Calculated properties

compound & space group & functional & remark & ΔHf [eV atom⁻¹] \\
\hline
NaInGeS4 & I-4 & HSE06 & - & -0.74 \\
Ni2MnP & P4/mmm, No. 123 & r2SCAN & - & -0.34 \\
Mn3GeTe4 & I-42m, No. 121 & PET-OMat-S (machine-learned potential) & not the ground state & -0.04 \\
Pb3CdS3Se & R3m, No. 160 & SevenNet-0 (machine-learned potential) & - & -0.53 \\
CuNi3Co4 & P2/m, No. 10 & PBEsol & - & 0.04 \\
MgSnPAs & I212121 & TPSS & - & -0.36 \\
MoRe2Te6 & P-6m2, No. 187 & rev-vdW-DF2 & - & 0.08 \\
LaCoGe3 & I4mm & r2SCAN & - & -0.59 \\